Computed values

Crystal, Symmetry, System, Method, Remark, Result
HfSn4Se10, P-3m1, -, DD-r2SCANH, -, calculated maximum gap around the Fermi energy 1.377 eV; calculated E_LUMO − E_HOMO 1.377 eV
intermetallic Ti6IrCo, "I4/mmm, #139", "(100) slab, thickness t = 4.3 Å", PET-OMat-S (machine-learned potential), -, surface energy per unit area 1.56 J/m^2
MgCdSSe, P3m1, "(11-20) surface, 8.3 Å film", DFT (r2SCAN), -, electron affinity (EA) 3.71 eV
cesium lithium manganese telluride (CsLiMnTe2), "I-4m2, #119", "neutral lithium interstitial (Li_i), 45-atom cell, μi = μi(pure element)", r2SCAN+rVV10, not the ground state; doubtful: it includes the strain energy of another functional's geometry, E_form 0.48 eV
cubic gallium antimonide, -, "tantalum-on-gallium substitution (Ta_Ga), doped with 3.7% tantalum", DFT (r2SCAN), -, total spin moment ms of the cell 2 μB; largest on-site spin moment 1.205 μB
Ti6CN2O3, "C2/m, #12", -, r2SCAN+D3(BJ)-ATM, -, calculated E_gap 0.00 eV
intermetallic ScPtNiSn, "F-43m, #216", -, DFT (r2SCAN), -, lattice parameter a 6.410 Å
intermetallic RhAu4, "I4/m, #87", "(101) slab, thickness t = 10.2 Å", DFT (r2SCAN), -, work function φ 5.31 eV